Computed values

[DD-r2SCANH] Y2S2Se in Immm: computed band gap = 3.2 eV